SiOₓ glass (x = 1.75, simulated as Si₄₀O₇₀), reaction Si-Si + HBr → Si-Br + H-Si of one molecule with one Si-Si bond, for a typical Si–Si bond of 2.35 Å, with 3 O and 1 Si neighbors on the attacked atom and 3 O and 1 Si on the leaving atom, whose other bonds make angles of 106°, 109° and 117° with this bond by r2SCAN+rVV10 (remark: barely checked against measurements; the glass is a bond-switching model; other bonds change too; probably about 0.2 eV too low, to judge by coupled cluster on molecules) -> TS energy (relative to the isolated molecule and bare glass) 1.76 eV, activation barrier ΔE‡ referenced to the molecule's most stable precursor state at the bond 1.90 eV
a-GaZnO (Ga:Zn = 1:1), O atom (bonded to 3 Ga and 1 Zn; 3.32 Å from the defect) at interstitial H (charge +1; as a hydroxyl; nearest metals Ga at 2.4 Å, Zn at 2.6 Å, Ga at 2.7 Å, Zn at 2.9 Å and Ga at 3.1 Å) by r2SCAN meta-GGA (remark: not checked against measurements; a learned potential made the glass; without the cell's charged background, about 0.2 eV higher per unit of positive charge; with the core hole its sign may differ) -> initial-state chemical shift of the O 1s binding energy from its mean in the defect-free film 0.11 eV, initial-state O 1s core-level binding energy shift relative to the same atom in the defect-free structure 0.03 eV
V_Ga close to the coherent Al₀.₂₅Ga₀.₇₅N/GaN(0001) heterointerface, Al₀.₂₅Ga₀.₇₅N strained to GaN, 3.5 Å into Al₀.₂₅Ga₀.₇₅N from interface 2, the N-polarity (0001̄) surface of GaN adjoining Al₀.₂₅Ga₀.₇₅N, 4 N first neighbours by HSE06 hybrid DFT (remark: one site in one model; a metastable level; the defect moves or rebonds away from this site; includes a wider rearrangement of the stack; this method missed its lab check) -> thermodynamic charge transition level ε(+3/+2) referenced to the GaN valence band maximum 0.95 eV, energy from the +3/+2 defect transition level up to the GaN CBM 2.26 eV, thermodynamic charge transition level ε(+3/+2) referenced to the Al₀.₂₅Ga₀.₇₅N valence band maximum 1.20 eV, energy from the +3/+2 defect transition level up to the Al₀.₂₅Ga₀.₇₅N CBM 2.52 eV
Si(OH)₂F-NHSiH₃ + NH₄⁺/HF₂⁻ reaction in water (Si–N cleavage, silicon nitride cluster model), 3 additional explicit water molecules, 1 M preassociated etchant, associative pathway by PBE0-D3(BJ)/SMD//B3LYP-D4 (remark: this method missed its lab check; the change with temperature is unreliable; ωB97M-V's Si-N barriers are far below those from measured etch rates) -> log10 k (Eyring, per bond, k in s⁻¹, 80 °C, 1 M preassociated etchant) 4.6
In-Ga-Zn oxide (amorphous, 5:1:6 metal atomic ratio), Zn atom (bonded to 4 O; 2.70 Å from the defect) at interstitial H (charge -1; as a hydroxyl; nearest metals Zn at 2.2 Å, Zn at 2.4 Å, In at 2.5 Å, Zn at 2.7 Å and In at 2.7 Å) by r2SCAN meta-GGA (remark: not checked against measurements; a learned potential made the glass; it may ionize in a larger cell; metals trap two of the electrons, and in HSE06 such forms are almost never as stable as charge +1; without the cell's charged background, about 0.2 eV higher per unit of positive charge; with the core hole its sign may differ) -> initial-state chemical shift of the Zn 1s binding energy from its mean in the defect-free film 0.55 eV, initial-state Zn 1s core-level binding energy shift relative to the same atom in the defect-free structure 0.12 eV
a-InZnO (In:Zn = 1:2), O atom (bonded to 2 In and 2 Zn; 1.93 Å from the defect) at interstitial H (charge +1; as a hydroxyl; nearest metals Zn at 2.3 Å, Zn at 2.5 Å, In at 2.7 Å, In at 2.7 Å and In at 2.7 Å) by r2SCAN meta-GGA (remark: such values missed their lab check; a learned potential made the glass) -> ¹⁷O NMR quadrupolar coupling parameter C_Q 2.08 MHz, quadrupolar asymmetry 0.36
In-Ga-Zn oxide (amorphous, 3:2:1 metal atomic ratio), Ga atom (bonded to 4 O; 3.65 Å from the defect) at interstitial H (charge +1; as a hydroxyl; nearest metals Ga at 2.4 Å, Zn at 2.7 Å, In at 2.7 Å, Ga at 2.8 Å and In at 3.2 Å) by r2SCAN meta-GGA (remark: not checked against measurements; a learned potential made the glass; without the cell's charged background, about 0.2 eV higher per unit of positive charge; with the core hole its sign may differ) -> initial-state chemical shift of the Ga 1s binding energy from its mean in the defect-free film 0.02 eV, initial-state Ga 1s core-level binding energy shift relative to the same atom in the defect-free structure 0.06 eV
pristine tantalum (110) substrate, surface Ta atom (bonded to 10 Ta, and to Cl and W of the adsorbate; 0.2 Å above the adsorbate-free surface's top heavy atom) beside reacted WCl5 (split into ClW (on Ta) and 4 × Cl (on Ta)), θ = 0.81 nm⁻² by r2SCAN ΔSCF on r2SCAN+rVV10 geometries (remark: its lab check passed, but had no case like this; other products may be lower) -> Ta 4f7/2 core-level binding energy (CLBE, Fermi-level reference, aligned to one measured peak) 22.25 eV, Ta 4f7/2 relative binding energy (substrate line set to zero) 0.69 eV, Ta 4f7/2 initial-state shift vs. the substrate line 0.74 eV, relaxation contribution to the Ta 4f7/2 chemical shift with respect to the substrate peak -0.05 eV
AlH(CH₃)₂ on the Al-terminated (110) surface of Al₃Ta precovered with 7.2 Br/nm², cell cross-section 1.4 nm^2 by optB88-vdW//rev-vdW-DF2 (remark: the same calculation in rev-vdW-DF2 missed its lab check on clean surfaces; the surface itself rearranges; the layer rearranges into a lower form than its reference; may include a further rebuilding of the surface; it binds differently on the clean surface) -> adsorption energy difference from the bare surface (positive if weaker) 0.45 eV
pristine (101̄0)-oriented slab of wurtzite-phase ZnO, surface O atom (bonded to 3 Zn, and to Si of the adsorbate; 0.1 Å below the adsorbate-free surface's top heavy atom) beside reacted Si2H6 (split into H4Si2 (on O and Zn) and 2 × H (on Zn)), θ = 0.75 nm⁻² by r2SCAN ΔSCF on r2SCAN+rVV10 geometries (remark: its lab check passed, but had no case like this; other products may be lower) -> binding energy Eb of the oxygen 1s level with respect to the vacuum level of the surface without adsorbates (calibrated to one measured line) 536.55 eV, O 1s relative binding energy (substrate line set to zero) 1.08 eV, O 1s initial-state shift vs. the substrate line 0.57 eV, relaxation contribution to the O 1s chemical shift with respect to the substrate peak 0.51 eV
dissociation of an isolated (SiCl₃)₂O molecule into SiCl₃OSiCl₂ and Cl⁻ upon capture of a free electron, parent molecule: hexachlorodisiloxane by CCSD(T)//ωB97X-D3(BJ) (remark: not checked against measurements) -> minimum energy thermochemically required for the reaction at 0 K 1.30 eV
CHF₃ on clean Ta-terminated θ-TaN(0001), 1.12 intact molecules per nm² by rev-vdW-DF2 (remark: the same calculation in r2SCAN+rVV10 missed its lab check; the surface is metastable, as it has a lower form) -> adsorption energy, defined as E(adsorbate/surface) − E(surface) − E(free adsorbate) -0.15 eV
In-Ga-Zn oxide (amorphous, 2:3:1 metal atomic ratio), O atom (bonded to 3 In and 1 Zn at 2.06 to 2.30 Å), defect-free, melt-quenched sample 8 by LAK on r2SCAN geometries (remark: such values missed their lab check; a learned potential made the glass) -> ¹⁷O NMR quadrupolar coupling parameter C_Q -2.30 MHz
alpha-quartz SiO₂ [#154], Hᵢ–P_Si center, net magnetization 1 μB (q = -1), 0 μB (q = -2), metastable geometry for q = -2 by DD-r2SCAN (remark: one charge is never the lowest (negative U); a lower electronic state was found; the pair isn't bound at some charges; such values missed their lab check) -> E(q = -1, Req of q = -2) − E(q = -1, Req of q = -1) 2.81 eV, E(q = -2, Req of q = -1) − E(q = -2, Req of q = -2) 2.47 eV
NiSi [#62], Osᵢ defect by r2SCAN meta-GGA (remark: not checked against measurements; it pushes an atom of Ni off its site) -> solution energy of Os relative to bulk Os 1.08 eV
inward diffusion of H at the Si-terminated TaSi2(10-12) surface, the most weakly bound atom of an adsorbed layer of 9.8 H atoms/nm² (10 per cell), with the others left on the surface, from its most stable site up to 2.15 Å deep to that 2.15 to 4.3 Å deep by r2SCAN+rVV10 on rescaled rev-vdW-DF2 geometries (remark: not checked against measurements; metastable, as a structure with another adatom moved lies lower; the saddle leads to a state with another adatom moved; not the effective barrier, as the route passes a lower minimum that would trap the atom) -> energy of the saddle point relative to the starting site, without zero-point energy 0.51 eV
gas-phase reaction RuF3 + NH3 → RuF2(NH2) + HF by transition-state theory on CCSD(T)//PBE0-D3(BJ) (remark: not checked against measurements; the saddle lies below the separated products; a ground state's spin is unsure; the program warned about an electronic state; the reactants first form a complex; the products need a change of spin; the barrier from the reactants' complex may be much higher; at the collision or kT/h limit) -> decadic logarithm of the rate per molecule (s⁻¹) at T = 200 °C with 100 Pa of the co-reactant 7.0
gas-phase oxidative addition MoHCp(CO)2 + HI → MoH2CpI(CO)2 by ωB97M-V//ωB97X-D3(BJ) (remark: this method missed its lab check on transition metals' reaction enthalpies) -> ΔrH(298 K) -163.0 kJ/mol, ΔGr at 1 bar and 100 °C -106.3 kJ/mol, ΔGr at 1 bar and 200 °C -90.7 kJ/mol, ΔGr at 1 bar and 300 °C -75.2 kJ/mol, ΔGr at 1 bar and 400 °C -59.7 kJ/mol
reaction Rh(acac)(cod)* → Rh(acac)* + cod* on Rh(111) precovered with 5.1 O per nm², 1.57 nm² cell, acac: acetylacetonate, cod: 1,5-cyclooctadiene by harmonic transition-state theory on optB88-vdW//rev-vdW-DF2 (remark: the same calculation in rev-vdW-DF2 missed its lab check on clean surfaces' barriers; the barrier may be far too high, as the path may not begin at the reactant's lowest pose; any barrier to entering the layer is left out; only an estimate, as no saddle converged; may be too fast, as any rise to the separated fragments isn't counted) -> base-10 logarithm of the reaction probability per incident gas molecule at 300 °C, if not blocked by the layer -5.1
elementary step *N₂H₄ → 2 *NH₂ on Ir(211) in the presence of 9.1 preadsorbed NH species per nm², cell cross-section 1.09 nm^2 by RPBE//rev-vdW-DF2 (remark: the barrier may be too high, as the path starts above the reactants' lowest state; the saddle has no imaginary mode on a rigid slab; the layer rearranges into a higher form than its reference, and a lower one may exist; the barrier may be too low, as DFT didn't follow the whole path) -> activation barrier relative to the adsorbed reactant 1.14 eV, transition-state destabilization relative to the clean surface, both energies referenced to the gas (positive = less stable) 2.04 eV
HfSiO₄ [#141], Hᵢ–Al_Si center, charge -1, spin 1/2, about C1 symmetry, nucleus: Si with 4 O at 1.63 to 1.64 Å, 1.95 Å from the atom with the most spin by r2SCAN on HSE06 geometries (remark: this charge is never the stable one; the isotropic part lacks core polarization) -> ²⁹Si isotropic hyperfine coupling constant 24.3 MHz, anisotropic ²⁹Si hyperfine constant b (A∥ = a + 2b) -1.50 MHz
bare AlN(10-10), surface Al atom (bonded to 3 N, and to O of the adsorbate; level with the adsorbate-free surface's top heavy atom; Al-N 1.78 to 1.92 Å, Al-adsorbate O 1.82 Å) beside intact adsorbed W(CO)6, coverage 1.08 per nm² by r2SCAN ΔSCF on r2SCAN+rVV10 geometries (remark: its lab check passed, but had no case like this; its calibration, in a metal, may not carry over; at best metastable, as a reacted form is lower; a bond of the surface opens) -> binding energy Eb of the aluminum 2p3/2 level with respect to the vacuum level of the surface without adsorbates (calibrated to one measured line) 77.59 eV
a-InGaO (In:Ga = 2:1), In atom (bonded to 5 O; 2.52 Å from the defect) at interstitial H (charge -1; as a hydroxyl; nearest metals Ga at 2.4 Å, In at 2.5 Å, In at 2.6 Å, In at 2.6 Å and In at 2.9 Å) by LAK on r2SCAN geometries (remark: such values missed their lab check, which had only other elements; a learned potential made the glass; it may ionize in a larger cell; metals trap two of the electrons, and in HSE06 such forms are almost never as stable as charge +1) -> ¹¹⁵In nuclear quadrupole coupling constant (C_Q) 189 MHz
an extra Pd atom in amorphous Si3N4, charge +1, Fermi level at mid-gap, mean over cells' lowest sites by DD-PBE0 on r2SCAN geometries (remark: not checked against measurements; a learned potential made the glass; the guest binds to a flaw of the glass in some cells) -> solution energy (atomic Pd reference) -1.41 eV
a-GaZnO (Ga:Zn = 1:5), O atom (bonded to 4 Zn; to 5 Zn without the defect; 2.85 Å from the defect) at an O vacancy with one H 2.6 Å away (charge -1; as H on metal; the missing O was bonded to 1 Ga and 2 Zn; the metals nearest to the vacant site are Zn at 1.4 Å, Zn at 1.5 Å, Zn at 1.8 Å, Ga at 2.5 Å and Zn at 2.9 Å) by r2SCAN meta-GGA (remark: not checked against measurements; a learned potential made the glass; it may ionize in a larger cell; metals trap two of the electrons, and in HSE06 such forms are almost never as stable as charge +1; without the cell's charged background, about 0.2 eV higher per unit of positive charge; with the core hole its sign may differ) -> initial-state chemical shift of the O 1s binding energy from its mean in the defect-free film -0.14 eV, initial-state O 1s core-level binding energy shift relative to the same atom in the defect-free structure -0.32 eV
C [#227], Znᵢ defect, under the most favourable growth conditions for the dopant, Δμ_Zn = 0 eV relative to the elemental phase by r2SCAN with HSE06 band edges (remark: a lower state may be missing; not converged with the cell's size; not checked against measurements) -> formation energy E_f of the defect with charge -1 for a Fermi level at the top of the valence band 21.35 eV
Cl_O in low-density a-InGaZnO₄ (5.24 g/cm³), on O site, pre-defect bond distances to Ga/In/In = 1.82/2.15/2.19 Å by HSE06 (relaxed in HSE06) (remark: a learned potential made the glass; not checked against measurements; one site in one model) -> Fermi level, counted upwards from the conduction band minimum, at which the ion takes two electrons and parts into a neutral O vacancy and a distant ion (charge +1) 0.26 eV
p(2×2) asymmetric-dimer reconstruction of clean Ge(100), C atom (in CH3In; bonded to 3 H and In) of the adsorbed product of the step InMe2* → InMe* + Me* (earlier: InMe3 dissociates at its bond to Me), θ = 0.78 nm⁻² by HSE06 ΔSCF on r2SCAN+rVV10 geometries (remark: not checked against measurements; the product may have lower forms) -> C 1s core-level shift relative to C bonded to 3 H and In in gas-phase InMe3 -1.15 eV
an O vacancy with 2 N in place of 2 O beside it near the interface of amorphous La2O3 on amorphous SiO2, 1.8 Å into the amorphous La2O3 from interface 1 by HISS (remark: one site in one model; a metastable level in HSE06; the glass itself may hold the carrier; the defect moves or rebonds away from this site; includes a wider rearrangement of the stack; the same calculation in HSE06 missed its lab check) -> (0/-1) charge transition level above the a-La₂O₃ VBM 5.09 eV, (-1/-2) charge transition level above the a-La₂O₃ VBM 5.04 eV
Si0.5Ge0.5(100)-(2×1), with one H on each dimer atom, etch step (*Si)2(*SiH)Ge(OH) + H2O(g) + H2O(g) → (*Si)2Ge(OH)2 + *SiH2 + H2O(g) (H2O breaking the Ge-Si dimer bond, with a second H2O as the proton's relay), at the Ge that starts bonded to O at 1.81, Si at 2.40, Si at 2.41 and Si at 2.46 Å, whose 2.46 Å bond breaks, 1.22 nm² cell by r2SCAN+rVV10 (remark: one random arrangement of the alloy; the saddle may be that of another motion) -> Ge-O distance at the transition state (a bond that the reaction forms) 1.99 Å, O-H distance at the transition state (a bond that the reaction forms) 1.48 Å, Si-H distance at the transition state (a bond that the reaction forms) 2.32 Å, O···H distance in the TS, shorter of the two bonds that break 1.00 angstrom, O···H distance in the TS, longer of the two bonds that break 1.04 angstrom, germanium–silicon separation in the transition state for the bond that breaks 3.66 angstrom
F_i defect in amorphous In-Ga-Zn oxide, cation ratio In:Ga:Zn = 1:1:4 by HISS (remark: a learned potential made the glass; not checked against measurements; a lower hop is often missed; one hop doesn't show how mobile it is) -> standard deviation across sites of the lowest single-hop activation energy of F, charge -1 0.32 eV
metathesis reaction SiH₂(OCH₃)₂ + BH₃ → SiH₃OCH₃ + BH₂OCH₃ in the gas phase by transition-state theory with Eckart tunneling on ωB97M-V//ωB97X-D3(BJ) (remark: not checked against measurements; overstated, as the saddle lies below the reactants) -> log10 k_HPL at 100 °C (k in cm³/molecule/s) -13.0, log10 k_HPL at 200 °C (k in cm³/molecule/s) -13.2, log10 k_HPL at 300 °C (k in cm³/molecule/s) -13.3, log10 k_HPL at 400 °C (k in cm³/molecule/s) -13.3